r2SCAN+D3(BJ) run on silver cadmium iodide (AgCdI3) (space group C2/m) finished: ΔH_f = -0.73 eV/atom
SCAN run on ordered MgHf0.5Zr0.5Rh2 (space group P4/mmm) (remark: doubtful: it includes the strain energy of another functional's geometry) finished: ΔH_f = -0.96 eV/atom